Computed values

Sc4InGaN6 in Pmm2, neutral Sc vacancy (site 4 of 4), 24-atom cell; DFT-PBEsol (remark: doubtful: the moment doesn't fit the electron count, so bands are partly filled on this k-mesh); net spin magnetic moment per cell 0.541 Bohr magnetons; largest local magnetic moment (spin contribution) 0.129 Bohr magnetons
ScIn4N5 in Cm, neutral In vacancy (site 4 of 4), 30-atom cell; DFT-r2SCAN; net spin magnetic moment per cell 3 Bohr magnetons; largest local magnetic moment (spin contribution) 0.730 Bohr magnetons